Computed values

formula, symmetry, functional, density [g/cm³], energy above competing phases [meV/atom]
NbReO6, I4mm, vdW-DF-cx, 5.46, 19